DFT results

YAlGeO5(010) surface (Pbam, No. 55), terminated by 2 O, with Y beneath | DFT-r2SCAN | energy of occupied surface states above the valence band maximum: 1.19 eV | mean of the two principal surface stresses (tension positive): 1.7 N/m